Computed values

Compound & Symmetry & System & Theory & Average displacement of first-nearest-neighbor atoms away from the defect site [angstrom] & Largest atomic shift in the host crystal [angstrom] \\
\hline
trigonal Sn$_2$GeSi$_9$ & P3m1, #156 & neutral vacancy on the tin sublattice (next to 3 Ge and 1 Si), 48-atom cell & r²SCAN & -0.466 & 0.567 \\